Within r2SCAN+U, V2FeAgO7 [P-1] is found to have a slope of ω(P) for the highest-energy phonon of 2.2 cm-1/GPa, a Grüneisen parameter of the highest-frequency mode of 0.20 and a bulk modulus (K) of 87 GPa.
Pt8Ti [I4/mmm] was studied in r2SCAN, where its slope of ω(P) for the highest-energy phonon equals 2.3 cm-1/GPa, its Grüneisen parameter of the highest-frequency mode equals 2.74, its lowest mode Grüneisen parameter γi, excluding modes below 50 cm-1 equals 2.1 and its bulk modulus (K) equals 264 GPa.